Calculated properties

a CoAl(110)/FE-HfO₂(001) (Pca2_1)/CoAl(110) junction at zero bias (short circuit) (8 cation monolayers, single-domain state, abrupt contacts to CsCl-type CoAl strained onto the film, P defined relative to centrosymmetric cubic fluorite) was studied in r2SCAN+rVV10 (remark: not checked against measurements; the electrode is strained by up to 7.3%), where its out-of-plane electric field E_z inside the film (negative if antiparallel to P) equals 7.3 MV/cm. Within DD-r2SCAN, the point defect Mg_In in bixbyite In₂O₃ [Ia3̄, #206] (on In bonded to 6 O at 2.19 Å on average, magnetization 2 μB per cell at charge +1 and 1 μB per cell at charge 0) (remark: the same atoms are lower as another defect; such values missed their lab check) is found to have a vertical transition energy for radiative electron capture, initial charge state +1 of 1.25 eV. The reaction Na-O + HF → Na-F + H-O of one molecule with one Na-O bond in amorphous Na2Si2O5 (mean over 3 typical bonds) was studied in rev-vdW-DF2 on r2SCAN+rVV10 geometries (remark: the same calculation in r2SCAN+rVV10 missed its lab check on reaction energies; a learned potential made the glass; the search is unsure in glasses with a metal; many such bonds gave no path; at some sites the attacked bond doesn't fully break), where its Δ_rE relative to the infinitely separated molecule and glass, negative if exoergic equals -0.77 eV. Sb_Si at the coincidence-site-lattice interface between Si-terminated CoSi₂(111) and N-terminated wurtzite AlN(0001̄) (Si-site substitutional solute 2.0 Å off the interface plane, 1 solute per 1.10 nm², 9:13 surface-cell ratio, 13.9° in-plane rotation, AlN under 0.7% and 0.7% strain) was studied in r2SCAN (remark: not checked against measurements; an idealized interface, with no sites tried inside the AlN; the solute relaxes over 1 Å off that site), where its energy of the segregated solute minus that of the solute on a substitutional site in bulk CoSi₂ equals -0.42 eV. An O atom (bonded to 2 In and 1 Zn; to 3 In and 1 Zn without the defect; 2.40 Å from the defect) at interstitial H (charge -1; as a hydroxyl; nearest metals In at 2.3 Å, Zn at 2.5 Å, In at 2.5 Å, In at 2.7 Å and Zn at 3.0 Å) in a-In–Ga–Zn–O with cation ratio In:Ga:Zn = 5:1:3 was studied in r2SCAN (remark: such values missed their lab check; a learned potential made the glass; metals trap two of the electrons, and in HSE06 such forms are almost never as stable as charge +1; includes a lasting rearrangement of the glass), where its ¹⁷O QCC (C_Q) equals 4.73 MHz and its quadrupolar asymmetry equals 0.16. Within DD-PBE0 on HSE06 geometries, a nearest-neighbor Ga_Al–Hf_Al pair in AlN (charge 0, spin 1/2, about C1 symmetry, nucleus: Al with 4 N at 1.87 to 1.90 Å, 5.34 Å from the atom with the most spin) is found to have an e²qQ/h of ²⁷Al of 2.32 MHz and a ∫(ρ↑ − ρ↓) dV over the atom's Voronoi cell of 0.008 electrons. platinum in place of an tantalum atom in amorphous Ru₅₀Ta₅₀ (averaged over sites) was studied in r2SCAN (remark: this method missed its lab check; a learned potential made the glass; only 2 sites gave a value; sites were chosen for an easy hop of the host's atom), where its relative activation energy for vacancy hopping vs Ta (barrier difference less binding) equals 0.37 eV. gaseous Cu(NH3)⁻ (singlet, in loosely held pieces, anion of: amminecopper) was studied in ωB97X-D3(BJ), where its Cu–N distance equals 3.669 angstrom.